First-principles data

Q: What does HSE06 on r²SCAN geometries give for the O atom (of those within 4 Å) whose 1s level changes most at an O vacancy (charge +2) in non-crystalline InGaZnO4 (remark: such values missed their lab check; a learned potential made the glass; some sites include a lasting rearrangement of the glass)?
A: The mean absolute value of C_Q(O-17) over the 11 sites bonded to 1 In, 1 Ga plus 2 Zn is 2.62 MHz.

Task: estimate the HSE06 on r²SCAN geometries result for the O atom (of those within 4 Å) whose 1s level changes most at an O vacancy holding two H (charge 0) in amorphous 2:1:2 indium-gallium-zinc oxide (remark: such values missed their lab check; a learned potential made the glass; some sites include a lasting rearrangement of the glass).
Answer: mean absolute nuclear quadrupole coupling constant C_Q of oxygen-17 across 7 sites 3.13 MHz, ¹⁷O C_Q magnitude (min of 7 sites) 2.25 MHz, largest absolute ¹⁷O quadrupole coupling constant C_Q among 7 sites 3.95 MHz and standard deviation (1σ) of the magnitude of the ¹⁷O quadrupolar coupling constant C_Q over 7 sites 0.58 MHz

Q: What does LAK on r²SCAN geometries give for a hydroxyl's O at interstitial H (charge +1) in amorphous indium gallium oxide with an atomic In:Ga ratio of 3:1 (remark: such values missed their lab check; a learned potential made the glass; some sites aren't minima in HSE06; some sites include a lasting rearrangement of the glass)?
A: The mean absolute nuclear quadrupole coupling constant C_Q of oxygen-17 across 33 sites is 5.58 MHz, the ¹⁷O C_Q magnitude (min of 33 sites) is 3.79 MHz, the largest absolute ¹⁷O quadrupole coupling constant C_Q among 33 sites is 7.16 MHz, the standard deviation (1σ) of the magnitude of the ¹⁷O quadrupolar coupling constant C_Q over 33 sites is 0.85 MHz, the average absolute ¹⁷O quadrupole coupling constant C_Q for the 9 sites where O is bonded to 2 In and 1 Ga is 5.50 MHz and the mean ¹⁷O abs(C_Q), 17 sites bonded to 3 In is 5.43 MHz.